- Nb (No. 229), rhodium diffusing interstitially: optB86b-vdW on r2SCAN geometries (remark: the same calculation in r2SCAN missed its lab check) E_saddle,max − E_sub 3.62 eV